Fm-3m ScAs(100)/P4/nmm WO3(001) by r²SCAN+rVV10 (remark: this method failed a lab check: work of separation) => W_sep 0.940 J/m2
BaMg5Tl2 in Immm, (130) facet by r²SCAN => surface formation energy 0.70 J/m2
R3m GeTe(11-20)/Aea2 Si2CN4(100) by r²SCAN+rVV10 => W_sep 0.637 J/m2, smallest cross-interface atomic separation 1.92 Å, interface dipole barrier -0.849 eV
P41212 TeO2(101) on P4/nmm LaOCl(001) by r²SCAN+rVV10 with HSE06 band edges => valence-band edge of TeO2 above that of LaOCl 0.797 eV, conduction-band edge of TeO2 above that of LaOCl -0.680 eV